Calculated properties

At the PBEsol level, rhombohedral ordered AlP0.5As0.5 (#160) (+1.5% biaxial strain in the (11-20) plane) shows an energy relative to the unstrained cell of 4.742 meV/atom and a mean in-plane stress, positive in tension of 2.359 GPa.

At the PBEsol level, a sheet of PbBi2Se4 (+3% uniaxial strain in its plane, at right angles to a shortest lattice vector, other dimensions held) shows an ionization potential of 5.9 eV.

According to PBE+D3(BJ), tetragonal SrZnF4 (#123) has a calculated band gap of 4.1 eV.

At the PBEsol level, tetragonal BaSrHfSnO6 (#129) shows a formation energy of -2.9 eV per atom.

At the r2SCAN level, orthorhombic Pb2TiSnO6 (#25) (-0.5% uniaxial strain along [100]) shows an energy relative to the unstrained cell of 0.199 meV/atom and a uniaxial stress, positive in tension of -0.973 GPa.

At the PBEsol level, trigonal Cs5RbI6 (#164) shows a volume of 54 Å³ per atom.

At the PBE level, tetragonal MnCoFe3Ni3 (#115) (on the lattice of MnCoPt3Ni3) shows a mean distance to the nearest neighbour of 2.580 Å and a mean distance from the Fe site to its 12 nearest neighbours of 2.672 Å.

At the PET-MAD-S 1.6 (machine-learned potential) level, orthorhombic HgZn2S2Se (#44) shows a volume of 23 Å³ per atom.

At the HSE06@PBE level, monoclinic La4Y2O9 (#12) (at 15 GPa) shows a calculated smallest direct gap of 5.641 eV.

At the PBE+D3(BJ) level, trigonal ordered WS1.5Te0.5 (#156) (P3m1 order with 20% unlike pairs) shows a lattice constant a of 3.231 Å, a lattice constant c of 12.51 Å, a density of 8.685 g/cm³ and a mean distance to the nearest neighbour of 2.465 Å.

At the PBEsol level, trigonal SnSi5C6 (#156) (+3% uniaxial strain along [0001]) shows a mean transverse strain of -0.306 %.

According to revTPSS, tetragonal LaYAl2O6 (#121) (remark: doubtful) has a hole mass (harmonic mean over directions) of 1.104 m_e.

At the PBE level, orthorhombic Si3C (#31) (remark: doubtful: it includes the strain energy of another functional's geometry) shows a formation energy of 0.1 eV per atom.

According to PBEsol, orthorhombic Ti2NbMo3 (#65) (+2.4% biaxial strain in the (001) plane) has a volume of 16 Å³ per atom.

According to PBEsol, tetragonal Hf2Au (#139) has a lowest optical phonon at the zone centre (negative if imaginary) of 84.79 cm⁻¹.

According to SCAN, rutile VO2 (P42/mnm) (remark: doubtful) has a density of states within about 0.2 eV of the Fermi level of 0.886 states/eV per atom.